Crystal  Case  Theory  Remark  Transition-state energy (relative to the separated reactants) [eV]  Activation barrier (from the adsorbed state) [eV]
amorphous SiO2 with 4.1 OH per nm²  reaction O-[C4H12NSi]* + Mo(NtBu)2(NMe2)2 → O-Mo(NtBu)2(NMe2)* + [C4H12NSi]NMe2 (Mo(NtBu)2(NMe2)2 = bis(tert-butylimido)bis(dimethylamido)molybdenum) at a full inhibitor layer of bis(dimethylamino)dimethylsilane (bound by SiMe2(NMe2)2 + H* → SiC4H12N* + C2H7N; 2.1 per nm²), 1.45 nm² cell  optB88-vdW//r2SCAN+rVV10  not checked against measurements; from a constrained structure, not a true saddle; one patch of a glass that a learned potential made; the slab has a lower form  0.97  2.11